First-principles data

Formula	System	Theory	Remark	BE(W 4f7/2) relative to the Fermi edge with single-line experimental calibration [eV]	ΔE_B(W 4f7/2) relative to the substrate line [eV]
bare W(110)	surface W atom (bonded to 10 W, and to N of the adsorbate; 0.1 Å above the adsorbate-free surface's top heavy atom; one of 2 alike) beside intact adsorbed N2H4, coverage 0.88 per nm²	RPBE ΔSCF on r2SCAN+rVV10 geometries	its lab check passed, but had no case like this	31.26	-0.13